At the GGA-PBEsol level, monoclinic Sr₂CuAsO [P2₁/m] shows an average volume per atom of 20.6 Å3/atom.
At the PET-MAD-S 1.6 (machine-learned potential) level, orthorhombic TiNb₂Ge [Cmcm] shows an average volume per atom of 16.7 Å3/atom.
At the PET-MAD-S 1.6+D3(BJ) (machine-learned potential) level, orthorhombic Sr₂Ag₄TeS₃ [Amm2] shows an average volume per atom of 22.7 Å3/atom.
At the r²SCAN level, monoclinic CoNiInSb [P2₁] shows an average volume per atom of 15.7 Å3/atom.
According to GGA-PBEsol, monoclinic LiMgLa₂Au₄Zn₄ [C2/m] has an average volume per atom of 19.5 Å3/atom.
At the MACE-MPA-0 (machine-learned potential) level, monoclinic Co₃NiCu₂ [Pm] shows an average volume per atom of 11.3 Å3/atom.
At the PET-MAD-S 1.6 (machine-learned potential) level, orthorhombic Ba₂SnBi₂ [Cmc2₁] shows an average volume per atom of 40.6 Å3/atom.
According to r²SCAN+rVV10, monoclinic CrMo₂C₂ [C2/m] has an average volume per atom of 11.0 Å3/atom.
According to HSE, Ag7Au2Cu [Pm] has an average volume per atom of 17.1 Å3/atom.
At the r²SCAN+rVV10 level, monoclinic Pt₂NiCu₃ [C2/m] shows an average volume per atom of 12.6 Å3/atom.
At the SevenNet-l3i5 (machine-learned potential) level, monoclinic NaCoNi₂O₆ [C2/m] shows an average volume per atom of 11.6 Å3/atom.
According to MACE-MPA-0 (machine-learned potential), rhombohedral Y₂AlCo₃ [R3̄m] has an average volume per atom of 16.2 Å3/atom.
At the r²SCAN level, LaZnAsN [P63mc] shows an average volume per atom of 20.5 Å3/atom.
According to r²SCAN, orthorhombic PdPtCuAl [Fmmm] has an average volume per atom of 13.7 Å3/atom.
At the r²SCAN+rVV10 level, tetragonal ZrNbN [P4/nmm] shows an average volume per atom of 14.4 Å3/atom.
According to r²SCAN, Ca4InSnGe4 [P4/m] has an average volume per atom of 24.2 Å3/atom.